Simulation summary

| Compound | Symmetry | System | Method | Remark | Result |
|---|---|---|---|---|---|
| gallium nitride | P63mc | tellurium replacing nitrogen at the prismatic stacking fault on the (11-20) plane, 1/2[1-101] translation, in the +1 charge state | HSE06 on r²SCAN geometries | not checked against measurements | segregation energy (on the site nearest the fault plane, negative if bound) -0.871 eV |
| F-covered monoclinic HfO2(-111), 18.3 F atoms/nm² | - | ligand transfer F* + GaCl3 → Cl* + GaFCl2, which hands Cl to a top Hf atom (originally bonded to 5 F and 3 O), 1.31 nm² supercell | transition-state theory on r²SCAN+rVV10 | this method missed its lab check on barriers; a higher saddle may lie on the way; other bonds change too; the products lie above the transition state; the starting site has a lower form; the surface is metastable, as it has a lower form | log10 of the rate of crossing the barrier in s⁻¹ (from the gas at 1 Torr, per free site, 150 °C) 3.0; log10 of the rate of crossing the barrier in s⁻¹ (from the gas at 1 Torr, per free site, 250 °C) 2.6; log10 of the rate of crossing the barrier in s⁻¹ (from the gas at 1 Torr, per free site, 350 °C) 2.3; log10 of the rate constant of crossing the barrier in s⁻¹ (from the adsorbed state, 150 °C) 4.1; log10 of the rate constant of crossing the barrier in s⁻¹ (from the adsorbed state, 250 °C) 5.7; log10 of the rate constant of crossing the barrier in s⁻¹ (from the adsorbed state, 350 °C) 6.8 |
| amorphous InGaZnO4 with a low mass density of 5.24 g cm⁻³ | - | In atom (bonded to 5 O; 3.43 Å from the defect) at an O vacancy (charge 0; the missing O was bonded to 2 In and 1 Ga; nearest metals In at 1.7 Å, In at 1.8 Å, Ga at 2.2 Å, Ga at 2.9 Å and In at 3.4 Å) | r2SCAN | such values missed their lab check, which had only other elements; a learned potential made the glass | quadrupole coupling C_Q of ¹¹⁵In -377 MHz; field-gradient asymmetry η 0.27 |
| the reaction CH3CH2OH* → CH2CH2OH* + H* on Ru(0001) precovered with 1.3 PhEt per nm² | - | 1.59 nm² cell, PhEt: ethylbenzene | r²SCAN+rVV10//rev-vdW-DF2 | not checked against measurements | reaction energy (each species adsorbed separately) -0.20 eV |
| a free-standing (110) film of 7 cation layers cut from polar orthorhombic (Pca21) Hf0.5Zr0.5O2 | - | polar axis c, Hf and Zr in alternate planes, bare | one-shot HSE06 on r²SCAN+rVV10 orbitals and geometries | not checked against measurements; the k-mesh can miss a band edge | electron affinity (from the bulk band edge, face with the higher vacuum level) 1.22 eV; electron affinity (from the bulk band edge, face with the lower vacuum level) 1.08 eV |
| Si(111), with one H on each top Si atom | - | etch step (*Si)3SiBr + HF(g) → (*Si)2SiBrF + *SiH (HF breaking the Si-Si back bond), 1.15 nm² cell | rev-vdW-DF2//r²SCAN+rVV10 | not checked against measurements; other bonds change too | reaction energy (from the separated reactants to the product) -0.08 eV |
| gaseous ZrCpF3 | - | - | PBE0-D3(BJ) | - | shortest Zr-C distance (centre to ligand) 2.516 Å; longest Zr-C distance (centre to ligand) 2.521 Å; Zr-F distance (centre to ligand) 1.910 Å; intrinsic atomic orbital charge on the central Zr 1.81 e; Bader charge on the central Zr 2.60 e |
| β-silicon nitride | - | Cr_i | r²SCAN with HSE06 band edges | a lower state may be missing; a further charge may be stable | lowest stable charge -3 e |
| methylated amorphous SiO2 with 2.8 Si-CH3/nm² and 1.4 OH/nm² (model of SiOCH) | - | reaction O-H* + AsH3 → O-AsH2* + H2, at a gas pressure of 10 Pa, in a 1.45 nm² simulation cell | transition-state theory on HSE06-D3(BJ)//r²SCAN+rVV10 | r2SCAN+rVV10 missed its lab check on sticking probabilities; one patch of a glass that a learned potential made; the slab may have a lower form | Arrhenius activation energy of the reaction from the adsorbed state (250 °C) 2.67 eV; log10 of the rate constant of the reaction from the adsorbed state in s⁻¹ (250 °C) -14.8; log10 of the reverse rate constant in s⁻¹ (250 °C) -9.5; log10 of the reaction probability per collision (250 °C) -25.4 |
| surface-bound CH3CHNCH3 on IrSi (011) in the b < a < c axis setting, Si-terminated | - | - | rev-vdW-DF2 | this method missed its lab check on binding energies | harmonic free energy of adsorption at 10 Pa (200 °C) -0.37 eV; harmonic free energy of adsorption at 10 Pa (300 °C) -0.11 eV; harmonic free energy of adsorption at 10 Pa (400 °C) 0.15 eV |
| initially pristine α-Al2O3(0001) with HF adsorbed at 10.2 nm⁻² | - | 1.37 nm² supercell | r²SCAN+rVV10 | a rebuilt layer, which a real surface needn't reach | highest occupied level of the slab's upper half (relative to vacuum) -7.63 eV; lowest unoccupied level of the slab's upper half (relative to vacuum) -1.78 eV |
| diamond-cubic Ge | Fd-3m | Ag on Ge's site | DD-RSH-CAM | - | distance from the Ag atom to its nearest neighbour, Ge (charge +1) 2.47 Å; displacement of the Ag atom from the lattice site (charge +1) 0.07 Å; distance from the Ag atom to its nearest neighbour, Ge (charge 0) 2.45 Å; displacement of the Ag atom from the lattice site (charge 0) 0.04 Å; distance from the Ag atom to its nearest neighbour, Ge (charge -1) 2.42 Å; displacement of the Ag atom from the lattice site (charge -1) 0.05 Å |
| wurtzite AlN | P63mc | interstitial H next to interstitial H, charge 0, C3v symmetry, atom: the other of the defect's two H, with 1 H and 3 Al as neighbours | r2SCAN | - | on-site force constant (stiffest axis, with all other atoms held) 34.8 eV/Å²; on-site force constant (middle axis, with all other atoms held) 5.84 eV/Å²; on-site force constant (softest axis, with all other atoms held) 5.80 eV/Å²; harmonic zero-point energy with H less that with D 90 meV |
| gas-phase reaction AlH2(CH3) → AlH(CH3) + H | - | - | a collision-limit estimate on ωB97M-V//PBE0-D3(BJ) with Lindemann falloff | not checked against measurements | log10 of an upper bound on the rate constant in s⁻¹ (300 °C, in 100 Pa of N2) -16.6 |
| Rh adatom at a close-packed Mo(110) step | - | - | r²SCAN+rVV10 | this method missed its lab check on barriers; the slab's magnetism may be an artefact | hopping barrier on the upper terrace 0.730 eV; hopping barrier along the step's foot 0.519 eV; barrier for descending the step by a hop, from its upper edge 1.154 eV; Ehrlich-Schwoebel barrier by a hop (descent saddle less terrace saddle) 0.721 eV; barrier for descending the step by exchange, from its upper edge 1.029 eV; Ehrlich-Schwoebel barrier by exchange (descent saddle less terrace saddle) 0.595 eV |
| amorphous In-Zn mixed oxide with a molar In-to-Zn ratio of 1:3 | - | Zn atom (bonded to 4 O; 3.63 Å from the defect) at an O vacancy holding one H (charge +1; as H on metal; the missing O was bonded to 3 In and 1 Zn; nearest metals Zn at 2.0 Å, In at 2.1 Å, In at 2.2 Å, In at 2.7 Å and Zn at 2.8 Å) | LAK on r²SCAN geometries | such values missed their lab check; a learned potential made the glass | quadrupole coupling C_Q of ⁶⁷Zn 16.1 MHz |
| AlCl adlayer on the Al-terminated Al3Ta (110) facet | - | supercell area of 1.4 nm² | rev-vdW-DF2 | at best metastable in rev-vdW-DF2 | work function (0.7 per nm²) 4.42 eV; work function (7.2 per nm²) 5.49 eV; mean Bader charge per adsorbate (7.2 per nm²) -0.12 e; work function (10.8 per nm²) 6.01 eV; work function (11.5 per nm²) 5.59 eV; mean Bader charge per adsorbate (11.5 per nm²) -0.05 e |
| an adlayer of chd on Ir(211) | - | 1.82 nm² cell, chd: 1,3-cyclohexadiene | rev-vdW-DF2 | not checked against measurements | mean adsorption energy per adsorbate (negative if bound) (0.5 per nm²) -3.43 eV; mean adsorption energy per adsorbate (negative if bound) (1.1 per nm²) -3.39 eV; mean adsorption energy per adsorbate (negative if bound) (1.6 per nm²) -3.33 eV; mean adsorption energy per adsorbate (negative if bound) (2.2 per nm²) -3.29 eV; mean adsorption energy per adsorbate (negative if bound) (2.7 per nm²) -2.63 eV; mean adsorption energy per adsorbate (negative if bound) (3.3 per nm²) -2.07 eV |
| TiSi2 | Fddd | Si on Ti's site at the stacking fault on (001), with a shift of 1/4[110], axes b < a < c | RPBE on r²SCAN geometries | not checked against measurements; a lower structure may be missing | segregation energy (on the site nearest the fault plane, negative if bound) -0.267 eV |
| gaseous Co(NO) | - | name: nitrosylcobalt | ωB97M-V//ωB97X-D3(BJ) | a ground state's spin is unsure; spin-contaminated; lacks the spin-orbit correction; a species has a lower electronic state than the one used | change in the anion's energy on relaxing from the neutral's geometry -0.62 eV |
| one Re atom on free-standing monolayer 1H-MoS2 with two neighbouring S vacancies in the upper face | - | - | rev-vdW-DF2 on r²SCAN+rVV10 geometries | not checked against measurements; a trap on the path costs more to leave; from below, a trap on the path costs more to leave | barrier to pass through the sheet from where it lands (from above) 3.28 eV; barrier to pass through the sheet from where it lands (from below) 0.01 eV |
| hydroxylated m-ZrO2(-111) with 4.5 bridging OH groups per nm² | - | reaction OH* + CF3COOH → O2CCF3* + H2O (surface group's replacement), 1.33 nm² supercell | HSE06-D3(BJ)//r²SCAN+rVV10 | not checked against measurements | reaction energy (from the separated reactants to the separated products, at the best site found) -1.39 eV |
| Ga-doped wurtzite ZnO with Ga on 8.33% of cation sites and charge-compensating vacancies on 4.17% of cation sites | - | σ = 0, monodomain, single SQS configuration, Zn42Ga4O48 | LDA | not checked against measurements | elastic constant C11 198 GPa; elastic constant C12 119 GPa; elastic constant C13 105 GPa; elastic constant C33 208 GPa; elastic constant C44 37 GPa |
| (01-12) surface of α-AlF3 at its pentacoordinate site | - | reaction Al* + 3 F* + 2 PMe3(g) → Al vacancy + AlF3(PMe3)2(g) at a top Al atom (originally bonded to 5 F), 1.92 nm² supercell | ωB97M-V//r²SCAN+rVV10 | not checked against measurements | overall reaction energy per atom removed 3.35 eV |